* Cu2CoB2O6 in No. 14: r2SCAN+U with independent particles and r2SCAN+U's gap, at long wavelengths IPA birefringence Δn(0) in the static limit 0.288, index of refraction n(λ → ∞) at the independent-particle level 2.00
* TmMn6Sn6 in P6/mmm: r2SCAN meta-GGA (remark: 4f moments left out) largest atom-resolved magnetic moment 3.62 μB, volume magnetization μ0M 0.00 T, spin polarization ratio at the Fermi energy (absolute value) 0.00 %, min(E_non-FM) − EFM -6 meV per magnetic atom
* Ti3CBi in Pm-3m: r2SCAN+rVV10 calculated density 7.71 g/cm³, signed distance to the hull of all other phases (positive above) 149 meV per atom, E_coh per atom 5.47 eV/atom, total DOS at the Fermi energy 0.92 per eV per atom
* bismuth tungstate in No. 41: HSE06 hybrid DFT lattice thermal conductivity along the a axis at room temperature from the Boltzmann transport equation with HSE06 2.30 W m⁻¹ K⁻¹, HSE06-BTE κl ∥ b at room temperature 1.27 W m⁻¹ K⁻¹, c-axis κl at room temperature obtained by solving the BTE at the HSE06 level 2.57 W m⁻¹ K⁻¹, phonon MFP at 50% of cumulative κL at room temperature from the HSE06 Boltzmann transport equation 2.8 nm, average lattice thermal conductivity without isotope scattering at room temperature from the Boltzmann transport equation using HSE06 2.05 W m⁻¹ K⁻¹, four-phonon scattering rate normalized to the total rate for heat-carrying phonons at room temperature (BTE at the HSE06 level) 12.0 %
* MnGaGe in No. 129: r2SCAN meta-GGA incompressibility 76 GPa
* YAgF4 in No. 123: PBE0 (remark: without LO-TO splitting) top zone-centre optical mode 420 cm^-1
* (1 0 0)-oriented orthorhombic MnCoSi surface in No. 62: r2SCAN meta-GGA surface formation energy 2.19 J m⁻²
* Nb2AuAl3 in No. 194: rev-vdW-DF2 mean atomic volume 16.0 A^3/atom
* Na2PdC2 in No. 164: r2SCAN meta-GGA incompressibility 49 GPa
* Rb2Te2 in No. 189: r2SCAN meta-GGA formation energy per atom -1.02 eV/atom
* KSmS2 in No. 166: PBEsol, with HSE06's band energies μ(m*_DOS/m0)^(3/2) for electrons 53 cm²/(V s), μe ∥ c in a uniaxial crystal 26 cm²/(V s)
* ScHf2N3 in P-3m1: PBEsol with the coupling to phonons γ 5.39 mJ/(mol K²)
* Sm2(CN2)3 in No. 167: HSE06 hybrid DFT (remark: 4f moments left out) magnetization M 0.00 Bohr magnetons per atom
* LaTi4Se8 in No. 166: r2SCAN meta-GGA calculated density 4.90 g/cm³, signed distance to the hull of all other phases (positive above) 29 meV per atom, E_coh per atom 4.81 eV/atom, total DOS at the Fermi energy 0.57 per eV per atom
* chalcopyrite BeSnAs2: r2SCAN meta-GGA phonon thermal conductivity κph in the direction where it is highest, from the Boltzmann equation with r2SCAN at room temperature 26.69 W m⁻¹ K⁻¹
* (2 1 1)-oriented ErNi4As2 surface in No. 136, spin-restricted: r2SCAN meta-GGA surface formation energy 1.45 J m⁻²
* La3YO6 in No. 206: HSE06 hybrid DFT (remark: without LO-TO splitting) top zone-centre optical mode 537 cm^-1
* Mg2VCl6 in C2/m: r2SCAN+U+rVV10 formation energy per atom -1.98 eV/atom
* HfZr4O in C2/c, (010) surface: r2SCAN meta-GGA surface formation energy 1.91 J m⁻²
* monoclinic copper germanium sulfide in No. 9: r2SCAN's bands fitted to HSE06's (with spin-orbit coupling) input bandgap (HSE06+SOC) 1.20 eV
* MnFe3Si4 in No. 146, gap: HSE06, wavelength: 248, period: 100, width: 30, height: 125: r2SCAN, with independent particles optical constant n of the film at a wavelength of 248 nm 3.10, extinction coefficient k of the film at 248 nm 1.76
* (1 1 0)-oriented magnesium oxide surface in No. 216: r2SCAN meta-GGA surface formation energy 1.52 J m⁻²; vs lab value: MgO (Fm-3m): mean surface energy 1 J/m² (298 K)
* defect chalcopyrite cadmium indium telluride: r2SCAN meta-GGA optical permittivity ε_opt 8.45
* inverse Heusler Fe2CoAl, double counting: fixed, bands: r2scan, kelvin: 600: r2SCAN+DMFT at 600 K with a fixed double counting relative change in resistivity for a tenfold reduction in the assumed scattering rate 1 %, paramagnetic-state power factor at 600 K from dynamical mean-field theory 1.4 μW/(cm K²), paramagnetic DMFT electronic thermal conductivity at 600 K 7.4 W m⁻¹ K⁻¹
* SbTeSe in No. 12: r2SCAN+rVV10 magnetization M 0.00 Bohr magnetons per atom
* La3Ga5SiO14 in P3: r2SCAN meta-GGA magnetization M 0.00 Bohr magnetons per atom
* Sr3Y2Ge3O12 in Ia-3d: r2SCAN meta-GGA calculated density 5.01 g/cm³, signed distance to the hull of all other phases (positive above) -42 meV per atom, E_coh per atom 5.87 eV/atom
* Ca3Ag4Ga4 in No. 71, spin-restricted: r2SCAN meta-GGA formation energy per atom -0.34 eV/atom
* Ti2Sn3O10 in P-421m: r2SCAN meta-GGA calculated density 5.93 g/cm³, signed distance to the hull of all other phases (positive above) 23 meV per atom, E_coh per atom 5.60 eV/atom
* Au4InSb3 in Cmmm, (010) surface: r2SCAN+rVV10 WF 4.65 eV
* Tl2BiSbTe4 in No. 10: r2SCAN+rVV10 calculated density 7.63 g/cm³, signed distance to the hull of all other phases (positive above) 2 meV per atom, E_coh per atom 2.80 eV/atom
* Zr5NiSn3 in No. 193: r2SCAN meta-GGA formation energy per atom -0.61 eV/atom